Crystal & Symmetry & Case & Method & Remark & Result \\
\hline
C-type yttrium oxide & - & Au at the Y position, 24d Wyckoff site with 6 oxygen neighbors, average site–O distance 2.28 Å & DFT-HSE06 & the carriers may be the host's own; a charge may not be stable; a further charge may be stable & most positive thermodynamically stable charge state 2 e \\
pristine α-Al$_2$O$_3$(0001) & - & C atom (bonded to 2 H, C and S) of intact adsorbed EtSH, 0.73 nm⁻² coverage & PBEsol ΔSCF on r2SCAN+rVV10 geometries & not checked against measurements & core-level C 1s binding-energy shift (relative to C bonded to 2 H, C and S in gaseous EtSH) -0.29 eV \\
4H-SiC & P63mc & Cl on C's site next to a vacancy of C, on the hexagonal site of C and the hexagonal site of C, net spin 1 μB at charge +2 and 0 μB at charge +1, in a metastable form at charge +2 & DD-r2SCAN + one-dimensional multiphonon theory with HSE06 coupling & other routes probably dominate; such values missed their lab check badly, and real capture can be far faster & electron-capture cross section of the +2 charge state at 300 K, direct multiphonon process 9.5e-22 cm² \\
Mn at the Σ9 (221)[1-10] symmetric tilt grain boundary in fcc Ir & - & substituting for Ir, 4.51 solute atoms per nm² & LDA + Landauer transport & the same calculation in r2SCAN missed its lab check on pure metals' clean boundaries; what a magnetic solute adds depends strongly on the functional; may not be converged & segregation-induced change in GB specific resistance 0.121 fΩ m²; RA product 0.727 fΩ m²; mean electron reflectance 59.0 %; Landauer–Büttiker conductance per unit area 0.8121 ×10¹⁵ S/m² \\
tetragonal (P42/nmc) Hf$_{0.5}$Zr$_{0.5}$O$_2$:Lu with Lu at a cation-site fraction of 6.25% and compensating V_O at an O-site fraction of 1.56% & - & cell and ions relaxed to zero stress, single Hf$_{15}$Zr$_{15}$Lu$_2$O$_{63}$ SQS cell & HSE06 on r2SCAN+rVV10 geometries & not checked against measurements & highest occupied state relative to that of the ferroelectric Pca2_1 phase (anion alignment) -0.07 eV; conduction band minimum relative to that of the polar Pca21 phase (aligned at the anions) 0.75 eV \\
gaseous GeI3 & - & name: triiodogermyl radical & ωB97X-D3(BJ) & - & Hirshfeld charge on Ge 0.20 e; partial charge per I atom (Hirshfeld) -0.07 e; Hirshfeld atomic spin population of germanium 0.48; spin population (Hirshfeld) of each iodine atom 0.17 \\
polar orthorhombic Hf$_{0.5}$Zr$_{0.5}$O$_2$ whose cation sites are 6.25% Y and 6.25% Ga, with 3.12% of the O sites vacant to compensate & - & cell and ions relaxed to zero stress, single Hf$_{14}$Zr$_{14}$Y$_2$Ga$_2$O$_{62}$ SQS cell & DFT-r2SCAN & not checked against measurements & cell length a 5.269 Å; lattice parameter b 5.056 Å; cell parameter c 5.108 Å \\
gas-phase electron-impact dissociative ionization e + TiOI2 → TiI2⁺ + O + 2e & - & - & r2SCAN-D4//ωB97X-D3(BJ) & not checked against measurements & reaction threshold energy from thermochemistry at 0 K 14.42 eV \\
reaction CF3C(O)2CHC(CF3)O* → hfac* + O* on Ru(0001) & - & hfac: hexafluoroacetylacetonate & rev-vdW-DF2 & - & length of the breaking C-O bond in the transition state 1.72 Å; modulus of the imaginary harmonic frequency of the transition structure on a rigid slab 283 cm^-1; net atomic Bader charges summed over the adsorbate in the transition state -1.83 e; ZPVE correction to the forward barrier height -0.05 eV \\
β-Si$_3$N$_4$(0001) surface terminated with 6.0 NH$_2$ and 6.0 NH per nm² & - & gain peak (mostly the N-H stretch of hydrogen-bonded NH2 bonded to Hf and Si) in the infrared difference spectrum (after less before, reacting groups only, field normal to the surface, 20 cm-1 line width) of the step N-HfCl3* + NH3 → N-HfCl2(NH2)* + HCl (earlier: HfCl4 binds at N-H and loses Cl as HCl), supercell cross-section 1.5 nm² & r2SCAN+rVV10 & such values missed their lab check in r2SCAN+rVV10; the product may have lower forms & vibrational frequency in the harmonic approximation 3194 cm^-1 \\
(110) pentamolybdenum trisilicide surface & I4/mcm & outer planes as cut: Mo2/Mo2Si2/Mo2/Si at depths of 0.0/1.4/2.7/3.6 Å, axes: 9.7 × 9.7 × 4.9 Å & RPBE//rev-vdW-DF2 & not checked against measurements & vacuum work function 3.63 eV \\
a-In–Ga–Zn–O with cation ratio In:Ga:Zn = 2:2:1 & - & O atom (bonded to 2 In and 1 Ga at 1.84 to 2.17 Å), defect-free, melt-quenched sample 4 & LAK on r2SCAN geometries & such values missed their lab check; a learned potential made the glass & ¹⁷O NMR quadrupolar coupling parameter C_Q 3.98 MHz \\